* TiP-type HfP (space group P63/mmc): PBEsol square-wire resistivity ρ (w = 8 nm, T = 300 K) 44.7 μΩ cm
* CaY2BiPo2 (space group P-3m1): PBEsol square-wire resistivity ρ (w = 8 nm, T = 300 K) 53.5 μΩ cm
* tetragonal CaCo2Si2 (space group I4/mmm): PBEsol square-wire resistivity ρ (w = 8 nm, T = 300 K) 21.1 μΩ cm
* tetragonal LuSiS (space group P4/nmm): PBEsol square-wire resistivity ρ (w = 8 nm, T = 300 K) 26.2 μΩ cm
* rhombohedral Li2IrPd (space group R-3m): PBEsol square-wire resistivity ρ (w = 8 nm, T = 300 K) 9.6 μΩ cm
* tetragonal Pd3Be2 (space group I4/mmm): PBEsol square-wire resistivity ρ (w = 8 nm, T = 300 K) 14.5 μΩ cm
* Ni2InSb (space group P-6m2): PBEsol square-wire resistivity ρ (w = 8 nm, T = 300 K) 12.7 μΩ cm
* SrPd2Ag3 (space group P6/mmm): PBEsol square-wire resistivity ρ (w = 8 nm, T = 300 K) 22.7 μΩ cm
* trigonal ScMg2NbC (space group P3m1): PBEsol square-wire resistivity ρ (w = 8 nm, T = 300 K) 32.1 μΩ cm
* Zr2N (space group P42/mnm): PBEsol square-wire resistivity ρ (w = 8 nm, T = 300 K) 21.5 μΩ cm
* tetragonal CoPtP (space group P4/nmm): PBEsol square-wire resistivity ρ (w = 8 nm, T = 300 K) 54.9 μΩ cm
* cubic Ac4Sb3Br (space group Pm-3m): PBEsol square-wire resistivity ρ (w = 8 nm, T = 300 K) 64.9 μΩ cm